Computed values

AlGa2In2As3P2 (Cm) by r²SCAN -> direction-averaged hole mass m_h (harmonic mean) 0.185 mₑ
GaInAg2Te4 (I-4), Ge atom occupying a Ga lattice site (Ge_Ga), sublattice concentration 1/4 by HSEsol (remark: doubtful: the step to a band edge, which was taken from another method's bands, may not hold here) -> calculated highest occupied to lowest unoccupied eigenvalue gap 0.000 eV
IrGe (Pnma), (001) surface, 9.4 Å film by r²SCAN+rVV10 -> WF 4.71 eV
ZnGaAlO4 (Imma) by r²SCAN -> calculated bandgap energy 3.93 eV
alpha-cristobalite silica, neutral He interstitial (He_i), calculated in a cell of 24 atoms by r²SCAN -> largest atomic shift in the host crystal 0.063 Å
ordered Ge0.25Si0.75 (Imm2), (010)-oriented surface, 12.8-Å-thick slab passivated with hydrogen by rev-vdW-DF2 -> excess energy per unit surface area vs. the bulk and free H2 molecules 0.354 J/m²
MoW2S6, 2D sheet by GGA-PBE -> E_vac − E_VBM 5.81 eV
Ge3Hf3N8 (C2) by LDA -> electron band mass 0.57 mₑ
Bi2SrO6 (P-31m), (11-20)-oriented surface, 8.4 Å thin film by GGA-PBEsol -> E_vac − E_VBM 6.94 eV
beta-silicon nitride, (0001)-oriented surface, 7.3 Å thin film by r²SCAN (remark: doubtful: it includes the strain energy of another functional's geometry) -> specific surface energy 3.01 J/m²; vs experimental value: Si3N4 (phase not stated): mean surface energy = 1.8 J/m² (powder, clean, not oxidised)
ordered Si1.5Ge0.5C (I-4m2) by PBE+D3(BJ) -> N(E) within ~0.2 eV of E_F 0.196 states/eV per atom
ordered Ge0.7Si0.3 (Cm), Sb atom occupying a Si lattice site (Sb_Si) (next to 3 Ge and 1 Si), sublattice concentration 1/9 by PET-MAD-S 1.6 (machine-learned potential) -> substitution energy E_sub 0.71 eV
MoGeSi (I4mm), (110)-oriented surface, 7.0 Å thin film by GGA-PBE -> mean distance to the closest neighbouring atom 2.575 Å, height difference between the highest and lowest nuclei in the film 4.932 Å, shortest interatomic distance 2.519 Å
ZrRuP (P31m), Cu substituting for Ru, 1 in 9 by AM05 -> N(E) within ~0.4 eV of E_F 0.512 states/eV per atom
titanium aluminum carbide 312 (P63/mmc), Si atom occupying a C lattice site (Si_C), sublattice concentration 1/16 by RPBE -> N(E) within ~0.4 eV of E_F 0.345 states/eV per atom
GaAuS2 (R3m), 2D sheet, 2-layer by revPBE+D3(BJ) -> N(E) within ~0.2 eV of E_F 0.231 states/eV per atom
Si2CGe (P3m1) by LDA -> N(E) within ~0.4 eV of E_F 0.234 states/eV per atom
Co3Ti2GeSi3 (Amm2) by rSCAN -> N(E) within ~0.4 eV of E_F 0.703 states/eV per atom
ZnCdMgO3 (P-3m1) by SevenNet-l3i5 (machine-learned potential) -> compression modulus 151 GPa
Ga2AlRh3Th3 (Amm2) by r²SCAN -> average distance d_avg from Ga to the 6 nearest atoms 2.792 Å
cadmium sulfide, film, in (11-20) orientation,, thickness: approx. 8 Å by HSE03 -> calculated bandgap energy 2.72 eV
ScNbC2 (R-3m), under +1% of biaxial strain in the (0001) plane ({111} on the underlying cubic axes) by GGA-PBEsol -> N(E) within ~0.4 eV of E_F 0.178 states/eV per atom
rock-salt tin monophosphide (Fm-3m), neutral O interstitial (O_i), calculated in a cell of 32 atoms by GGA-PBEsol -> N(E) within ~0.4 eV of E_F 0.339 states/eV per atom
In3GaP4 (P-43m), neutral O interstitial, 32-atom cell, from the pure elements by MACE-MPA-0 (machine-learned potential) -> energy of formation -1.60 eV
Al2In3As4Sb (R3m) by PET-OMat-S (machine-learned potential) -> frequency of the lowest Γ-point optical mode (negative values denote imaginary frequencies) 30.04 cm-1
PtRu3 (P-6m2), ε_biaxial = -1%, strain plane (0001) by GGA-PBEsol -> N(E) within ~0.4 eV of E_F 1.016 states/eV per atom
SnSi3Ge4 (P3m1), neutral Si vacancy (site 3 of 3), 32-atom cell, from the pure elements by r²SCAN+rVV10 -> energy of formation 2.80 eV
NiFeB2 (Pmn21) by revPBE (remark: doubtful) -> N(E) within ~0.2 eV of E_F 0.274 states/eV per atom
2H-SnS2 (P-3m1) by mBJ -> calculated maximum gap around the Fermi energy 1.993 eV, calculated highest occupied to lowest unoccupied eigenvalue gap 1.993 eV; vs experimental value: band gap = 2.2 eV (2H, indirect)
ZnSiSb2 (R3m) by PBE+D3(BJ) -> a 4.282 Å, length of lattice vector c 20.73 Å
InZr2C MAX phase (P63/mmc), (10-10)-oriented surface, 14.4 Å thin film by GGA-PBEsol -> N(E) within ~0.2 eV of E_F 0.537 states/eV per atom
ordered CdS0.75Te0.25 (R-3m) by GGA-PBEsol -> atomic volume 21.4 Å³/atom